DFT results

| formula | system | theory | result |
|---|---|---|---|
| kieserite-type H2NiSeO5 | - | GGA-PBEsol | highest spin moment of any atom 1.571 μ_B; median energy of optical excitations 6.682 eV |
| chalcopyrite CuBSe2 | (110) surface, 9.3 Å film | HSE | γ_surf 0.25 J/m2 |